First-principles data

Calculations on NbTl₂CsF₈ (space group P2/m, monoclinic) with r²SCAN+SOC yield a valence-band spin splitting Δ_v of 0.00 meV, a VB spin-splitting coefficient α of 0.00 eV Å, a conduction-band spin splitting of 0.00 meV and a conduction-band spin-splitting coefficient α of 0.00 eV Å.
With r²SCAN+SOC, we obtain for ZrLa₂SrO₆ (space group R3, rhombohedral) a valence-band spin splitting Δ_v of 34 meV, a conduction-band spin splitting of 0.00 meV and a conduction-band spin-splitting coefficient α of 0.06 eV Å.
With r²SCAN+SOC, we obtain for C₂₂H₈F₈I₄ (space group P1̄, triclinic) a valence-band spin splitting Δ_v of 0.00 meV, a VB spin-splitting coefficient α of 0.00 eV Å, a conduction-band spin splitting of 0.00 meV and a conduction-band spin-splitting coefficient α of 0.00 eV Å.
Calculations on LuI₃ (space group R3̄, rhombohedral) with r²SCAN+SOC yield a valence-band spin splitting Δ_v of 0.00 meV, a VB spin-splitting coefficient α of 0.00 eV Å, a conduction-band spin splitting of 0.00 meV and a conduction-band spin-splitting coefficient α of 0.00 eV Å.
With r²SCAN+SOC, we obtain for WSb2O6 (space group P-1) a valence-band spin splitting Δ_v of 0.00 meV, a VB spin-splitting coefficient α of 0.00 eV Å, a conduction-band spin splitting of 0.00 meV and a conduction-band spin-splitting coefficient α of 0.00 eV Å.
With r²SCAN+SOC, we obtain for SnPbCa₄ (space group P4/mmm, tetragonal) a valence-band spin splitting Δ_v of 0.00 meV, a VB spin-splitting coefficient α of 0.00 eV Å, a conduction-band spin splitting of 0.00 meV and a conduction-band spin-splitting coefficient α of 0.00 eV Å.
With r²SCAN+SOC, we obtain for Th₂CCl₃ (space group C2/m, monoclinic) a valence-band spin splitting Δ_v of 0.00 meV, a VB spin-splitting coefficient α of 0.00 eV Å, a conduction-band spin splitting of 0.00 meV and a conduction-band spin-splitting coefficient α of 0.00 eV Å.
Calculations on C₁₈H₁₅CrNO₃ (space group P1̄, triclinic) with r²SCAN+SOC yield a valence-band spin splitting Δ_v of 0.00 meV, a VB spin-splitting coefficient α of 0.00 eV Å, a conduction-band spin splitting of 0.00 meV and a conduction-band spin-splitting coefficient α of 0.00 eV Å.